Computed values

We ran G0W0 from r²SCAN (with r²SCAN's spin-orbit coupling added) on BaHfSe3 (No. 63) and found that its minimum vertical band gap from one-shot GW with spin-orbit coupling is 1.62 eV and its calculated direct QP gap minus fundamental QP gap (G_0W_0, SOC included) is 0.40 eV.
When AgI6Ta (No. 20) is calculated with r²SCAN+rVV10, the V/N is 38 Å³/atom.
When PbBiO2I (P4/mmm) (temperature: 300, doping: 20) is calculated with r²SCAN with spin-orbit coupling, the transport effective mass of electrons for n = 10²⁰ cm⁻³ at 300 K is 0.44 mₑ, the maximum n-type power factor at 300 K (τ = 10 fs) is 3.6 μW/(cm K²), the doping-optimised n-type power factor along the most favourable axis at 300 K for a 10 fs scattering time is 5.4 μW/(cm K²), the hole conductivity effective mass m*c (p = 10²⁰ cm⁻³, T = 300 K) is 1.20 mₑ, the p-type PF_max (300 K, τ = 10 fs) is 11.2 μW/(cm K²) and the maximum p-type power factor along the best axis at 300 K (τ = 10 fs) is 16.7 μW/(cm K²).
We ran r²SCAN+rVV10 on AgBO2 (No. 14) and found that its calculated direct gap Eg^dir is 1.99 eV.
We ran DFT (r2SCAN) on B2BiLuO6 (No. 31) and found that its enthalpy of formation is -2.6 eV per atom.
When FIn (No. 129) is calculated with r²SCAN+U, the ρ is 5.58 g/cc and the density of states at the Fermi level is 0.018 per eV per atom.
When Zr2VW3 (R-3m) is calculated with DFT (PBE), the ρ is 11.97 g/cc, the energy relative to competing phases is -14 meV/atom, the cohesive energy is 7.29 eV per atom and the density of states at the Fermi level is 0.67 per eV per atom.
We ran r²SCAN+U on FeO4Sb2 (No. 135) and found that its largest atom-resolved magnetic moment is 3.47 Bohr magnetons, its saturation magnetization is 0.00 T and its lowest energy among non-FM spin configurations, referenced to FM is -15 meV per magnetic atom. When it is measured, the ordered moment is 3.8 μB (for Fe, 4.2 K).
We ran DFT (PBE) on K2PtF6 (P-3m1) and found that its magnetization M is 0.0 μB/atom.
When FeGaLi2O4 (No. 121) is calculated with hybrid DFT (HSE06), the calculated Eg is 4.2 eV.
When Ni2O4Zn (No. 141) is calculated with DFT (PBE), the V/N is 10 Å³/atom.
We ran r²SCANh on BeIn2S4 (Fd-3m) and found that its calculated direct gap Eg^dir is 2.35 eV, its ρ is 4.41 g/cc and its energy relative to competing phases is 90 meV/atom.